Simulation summary

YW2O6 [Pmc21]
functional: r2SCAN meta-GGA
least plasma energy over polarisations: 0.41 eV
ratio of the second-greatest to the greatest of the three principal plasma energies: 0.58
share of sunlight that a flat surface absorbs: 40 %
transmittance of daylight through a film 10 nm thick: 71 %
plasmonic quality −ε1/ε2 at 633 nm: 1.59
reflectance at 633 nm: 75 %